compound	symmetry	system	theory	defect formation energy [eV]
MgZnO$_{2}$	P3m1	neutral Mg interstitial, relative to the pure elements, supercell of 32 atoms	PBE	1.76
Li2CdSiGe2	R3m	neutral Si vacancy, 24-atom cell, from the pure elements	PET-MAD-S 1.6 (machine-learned potential)	0.46